DFT results

compound & space group & case & method & result \\
\hline
HfZrTaSi6 & P2 & neutral vacant Zr site (VZr), cell size N_atoms = 36 & HSEsol & N(E) within ~0.4 eV of EF 0.266 states/eV per atom \\
SnSi3C & Cm & - & DFT (PBEsol) & N(E) within ~0.4 eV of EF 0.278 states/eV per atom \\
Ca4Ag2Ga & R-3m & (10-11) slab, d_slab = 8.8 Å & r2SCAN+D3(BJ) & surface energy γ 0.83 J/m² \\
CaVAs2O8 & C2/m & - & DFT (PBEsol) & average volume per atom 12.7 Å^3/atom \\